DFT results

Q: What does r2SCAN+rVV10 with HSE06 band edges give for a fcc Cu(111) contact to trigonal MgBr2(0001) (remark: this method failed a lab check: a barrier's change between two metals on one substrate)?
A: The electron barrier height is 1.69 eV and the hole barrier height is 3.76 eV.